DFT results

Q: What does r2SCAN+U give for Mo2O2(PO4)(P2O7) in P-1?
A: The me* is 6.80 m0.

Task: estimate the r2SCAN+rVV10 result for C9H6N2S in P-1.
Answer: me* 2.70 m0

Q: What does r2SCAN+U give for NaTl2Ni2F7 in I4/mmm?
A: The me* is 0.83 m0.

Task: estimate the r2SCAN+U result for Li3Ni2F7 in Cmc21.
Answer: me* 27.00 m0

Q: What does r2SCAN+rVV10 give for VS2 (vanadium disulfide) in Fmm2?
A: The me* is 1.80 m0.

Q: What does r2SCAN+rVV10 give for Rb3K3Se4S2 in P-62m?
A: The me* is 0.41 m0.

Q: What does DFT-r2SCAN give for Rb2Sn2Ge2O7 in P-3m1?
A: The me* is 0.62 m0.

Q: What does r2SCAN+rVV10 give for K2NaYBr6 in P21/c?
A: The me* is 9.70 m0.

Q: What does r2SCAN+rVV10 give for Cs2ReO3Cl3 in Pnma?
A: The me* is 9.40 m0.

Task: estimate the DFT-r2SCAN result for EuGeRuO6 in P312.
Answer: me* 46.00 m0

Q: What does r2SCAN+rVV10 give for LaInS2 in R3m?
A: The me* is 1.50 m0.

Task: estimate the r2SCAN+rVV10 result for In7Cl9 in Pa-3.
Answer: me* 1.20 m0

Q: What does r2SCAN+U+rVV10 give for TlMgMnCl6 in P-3?
A: The me* is 1.40 m0.

Task: estimate the DFT-r2SCAN result for CaGa2S4 (calcium thiogallate) in P21/c.
Answer: me* 0.94 m0

Task: estimate the DFT-r2SCAN result for GdBi2AuO6 in P2/m.
Answer: me* 0.95 m0

Task: estimate the r2SCAN+rVV10 result for Sc2I2Cl in C2/m.
Answer: me* 2.50 m0